Calculated properties

r2SCAN meta-GGA run on LiMgH2(BH4) (space group P-1) finished: E_f = -0.27 eV/atom
PBE0 run on Lu4B2O9 (space group Cm) finished: E_f = -3.32 eV/atom
r2SCAN meta-GGA run on La6NiCdSn (space group Immm) finished: E_f = -0.34 eV/atom
r2SCAN meta-GGA run on SrB2O3F2 (space group P6_3cm) finished: E_f = -3.19 eV/atom
r2SCAN meta-GGA run on Ag2MgCl4 (space group Cmmm) finished: E_f = -1.28 eV/atom
r2SCAN meta-GGA run on SrNbO3 (space group Fd-3m) finished: E_f = -2.87 eV/atom
r2SCAN meta-GGA run on KTaSe2 (space group P6_3/mmc) finished: E_f = -1.08 eV/atom
r2SCAN meta-GGA run on EuRhCu4 (space group P-6m2) finished: E_f = -0.18 eV/atom
r2SCAN meta-GGA run on MnW2O7 (space group R-3) finished: E_f = -2.20 eV/atom
r2SCAN meta-GGA run on RbNbO3 (space group Pbcm) finished: E_f = -2.62 eV/atom
r2SCAN meta-GGA run on UPd2Sn (space group I4/mmm) finished: E_f = -0.57 eV/atom
HSEsol run on KCdP (space group P-6m2) finished: E_f = -0.38 eV/atom